First-principles data

Compound  Symmetry  Case  Theory  Remark  Result
RbHgBr3  C2/m  -  HSE12s  -  calculated smallest valence-to-conduction band gap at the same k-point 3.543 eV
La2CuO4 (lanthanum cuprate)  Cmce  point defect Ga_Cu, 1 of 4 replaced  optB88-vdW  doubtful: it includes the strain energy of another functional's geometry  ΔE_sub -2.03 eV
Zr4NbC4(001) slab  I4/m  slab thickness = 7.0 Å  DFT (r2SCAN)  -  N(E) within ~0.2 eV of EF 0.377 states/eV per atom
MoRh4Pt4(100) slab  I4/mmm  slab thickness = 8.2 Å  r2SCAN+D3(BJ)  doubtful: it includes the strain energy of another functional's geometry  E_surf 3.07 J m-2
Sr2SeBr2  R-3m  atomically thin sheet, N = 3 layers  r2SCAN+D3(BJ)  -  cleavage energy 0.18 J m-2
beta-Mn-type Mo3Al2C  -  -  vdW-DF-C09  -  N(E) within ~0.4 eV of EF 0.672 states/eV per atom
Au6Ag5Cu  Immm  -  DFT (r2SCAN)  -  heat of formation -0.06 eV/atom
YAlN2  P-4m2  Sn substituting for Al, 1 in 8  DFT (PBEsol)  -  ΔE_sub 2.95 eV
Cs2Tl3Cl5  C2/m  -  hybrid DFT (HSE06)  -  calculated smallest valence-to-conduction band gap at the same k-point 3.961 eV
La2BiO2  I4/mmm  point defect Se_O, 1 of 10 replaced  MS1  doubtful: it includes the strain energy of another functional's geometry  ΔE_sub 5.48 eV
Sr2Pt4Si3  C2  neutral Sr-on-Pt antisite (4-fold site), 36-atom cell, from the pure elements  hybrid DFT (HSE06)  doubtful: it includes the strain energy of another functional's geometry  energy of formation 2.38 eV
VMnFeGa  F-43m  -  DFT (PBEsol)  -  cell parameter a 5.685 Å